DFT results

adsorbate-free Ru(0001), band of the wag of H bonded to Ru and Si (the higher in wavenumber of 2 such; one mode per cell) at the reacting site before the step Cl* + SiH3* → SiH3Cl (earlier: SiH3Cl dissociates at its bond to Cl), 1.0 nm² surface cell | rev-vdW-DF2 (remark: not checked against measurements) | infrared intensity (per cell, field normal to the surface): 0.2 km/mol
Si0.25Ge0.75(001)-2×1:H (termination intact outside the reaction site), band of the symmetric B-H stretch of BH2 bonded to two Si (one mode per cell) at the reacting site after the step B2H6(g) → BH3* + BH3(g) (at the two atoms of one dimer (bare Si and bare Si)), 2.5 nm² surface cell | DFT (PBEsol) (remark: not checked against measurements; the product may have lower forms) | infrared intensity (per cell, field normal to the surface): 16 km/mol
adsorbate-free InAs(110), band of the rock of CH3 bonded to N (the lower in wavenumber of 2 such; 3 modes per cell) at the reacting site after the step SiMe3(NMe2) → SiMe3* + NMe2*, 1.6 nm² surface cell | DFT (PBEsol) (remark: not checked against measurements; the product may have lower forms; rough, from few k-points) | infrared intensity (per cell, summed over both in-plane directions): 35 km/mol
hydroxylated (101) face of α-cristobalite SiO2 with 4.9 OH nm⁻² present as single silanols, band of the antisymmetric Si-C stretch of CH3 bonded to Si (mixed with the rock of CH3 bonded to Si; skeletal bend at Si bonded to two C, N and O; one mode per cell) at the reacting site after the step O-H* + SiMe3(NEt2) → O-SiMe2(NEt2)* + CH4, 1.6 nm² surface cell | r²SCAN+rVV10 (remark: not checked against measurements; the product may have lower forms) | infrared intensity (per cell, field normal to the surface): 5.0 km/mol
Si0.5Ge0.5(100)-(2×1) with the single dangling bond of every dimer atom passivated by H, band of the Ge-H stretch of GeH bonded to Ge and two Si (one mode per cell) at the reacting site after the step Si-H* + Hf(NEtMe)4 → Si-Hf(NEtMe)3* + HNEtMe, 1.2 nm² surface cell | DFT (PBEsol) (remark: not checked against measurements; one random arrangement of the alloy; the product may have lower forms) | infrared intensity (per cell, field normal to the surface): 23 km/mol
otherwise hydrogen-saturated 2×1 silicon (001) surface, band of the rock of GeH3 bonded to Ge (2 modes per cell) at the reacting site before the step GeH3* → GeH* + H2(g) (at the two atoms of one dimer (Ge-GeH3 and Ge-H)), 2.4 nm² surface cell | r²SCAN+rVV10 (remark: not checked against measurements) | infrared intensity (per cell, field normal to the surface): 1.1 km/mol
adsorbate-free TiN(100), band of the Ti-Cl stretch of Cl bonded to Ti (one mode per cell) at the reacting site after the step HfCl4 → HfCl3* + Cl*, 1.2 nm² surface cell | r²SCAN+rVV10 (remark: not checked against measurements; the product may have lower forms; less sure, as it couples to atoms that were held) | infrared intensity (per cell, field normal to the surface): 11 km/mol
hydroxylated m-HfO2(001) surface at a bridging OH coverage of 7.6 nm⁻², band of the bend of OH bonded to two Hf (the 2nd highest in wavenumber of 5 such; one mode per cell) at the reacting site after the step O-H* + (O)2HfCl2* → (O)3HfCl* + HCl (earlier: HfCl4 binds at O-H and loses Cl as HCl, then the grafted group loses Cl as HCl to another O-H; one surface proton had also moved), 1.1 nm² surface cell | DFT (PBEsol) (remark: not checked against measurements; the product may have lower forms) | infrared intensity (per cell, field normal to the surface): 0.2 km/mol
adsorbate-free GaN(10-10), band of the symmetric Ga-N stretch of N bonded to three Ga and Hf (mixed with the skeletal bend at Ga bonded to four N; 2 modes per cell) at the reacting site after the step Hf(NMe2)4 → Hf(NMe2)3* + NMe2*, 1.0 nm² surface cell | rev-vdW-DF2 (remark: not checked against measurements; the product may have lower forms) | infrared intensity (per cell, field normal to the surface): 1.2 km/mol
adsorbate-free Mo(110), band of the antisymmetric deformation of CH3 bonded to three Mo (mixed with the umbrella of CH3 bonded to three Mo; the lower in wavenumber of 2 such; one mode per cell) at the reacting site before the step Me* → CH2* + H* (earlier: Me is adsorbed alone), 1.1 nm² surface cell | rev-vdW-DF2 (remark: not checked against measurements) | infrared intensity (per cell, field normal to the surface): 6.1 km/mol
amorphous InGaZnO4 with 6.9 OH/nm², band of the bend of OH bonded to Ga and In (mixed with the Ga-O stretch of OH bonded to Ga and In; the lower in wavenumber of 2 such; one mode per cell) at the reacting site after the step O-MoO2Cl* + H2O → O-MoO2(OH)* + HCl (earlier: MoO2Cl2 binds at O-H and loses Cl as HCl), 1.2 nm² surface cell | DFT (PBEsol) (remark: not checked against measurements; one small patch, and a learned potential made the glass; the product may have lower forms) | infrared intensity (per cell, field normal to the surface): 0.2 km/mol
bare Rh(111), band of the wag of NH2 bonded to N and Rh (mixed with the bend of NH bonded to N and two Rh; one mode per cell) at the reacting site after the step N2H4 → NHNH2* + H* (N2H4 dissociates at a bond to H), 1.0 nm² cell | r²SCAN+rVV10 (remark: not checked against measurements; the product may have lower forms) | infrared intensity (per cell, field normal to the surface): 24 km/mol
H/Ge(100)-(2×1) at 1 ML coverage (one H on each dimerized Ge), band of the scissor of CH2 bonded to C and N (mixed with the antisymmetric deformation of CH3 bonded to C; 3 modes per cell) at the reacting site after the step Ge-H* + Hf(NEtMe)4 → Ge-Hf(NEtMe)3* + HNEtMe, 1.3 nm² surface cell | DFT (PBEsol) (remark: not checked against measurements; the product may have lower forms) | infrared intensity (per cell, field normal to the surface): 0.9 km/mol
adsorbate-free Ir(111), band of the antisymmetric deformation of CH3 bonded to Si (6 modes per cell) at the reacting site before the step SiMe3* → SiMe2* + Me* (earlier: SiMe3(NMe2) dissociates at its bond to NMe2), 1.0 nm² surface cell | r²SCAN+rVV10 (remark: not checked against measurements) | infrared intensity (per cell, field normal to the surface): 1.3 km/mol
adsorbate-free Al(111), band of the rock of CH3 bonded to Si (the lower in wavenumber of 2 such; 3 modes per cell) at the reacting site after the step SiMe3* → SiMe2* + Me* (earlier: SiMe3(NMe2) dissociates at its bond to NMe2), 1.1 nm² surface cell | r²SCAN+rVV10 (remark: not checked against measurements; the product may have lower forms) | infrared intensity (per cell, field normal to the surface): 4.8 km/mol
a-Si3N4 with NH2 and NH surface densities of 4.3 and 4.3 nm⁻², band of the Hf-Cl stretch of Cl bonded to Hf (mixed with the Hf-N stretch of NH2 bonded to Hf and Si; one mode per cell) at the reacting site after the step N-H* + HfCl4 → N-HfCl3* + HCl, 1.2 nm² surface cell | rev-vdW-DF2 (remark: not checked against measurements; one small patch, and a learned potential made the glass; the product may have lower forms; less sure, as it couples to atoms that were held) | infrared intensity (per cell, field normal to the surface): 25 km/mol
hydroxylated m-ZrO2(-111) surface at a bridging OH coverage of 4.5 nm⁻², band of the Zr-O stretch of O bonded to Hf and Zr (mixed with the antisymmetric Zr-O stretch of O bonded to Hf and three Zr; the lower in wavenumber of 2 such; one mode per cell) at the reacting site after the step O-H* + O-HfCl3* → (O)2HfCl2* + HCl (earlier: HfCl4 binds at O-H and loses Cl as HCl), 1.3 nm² surface cell | DFT (PBEsol) (remark: not checked against measurements; the product may have lower forms; less sure, as it couples to atoms that were held) | infrared intensity (per cell, field normal to the surface): 6.8 km/mol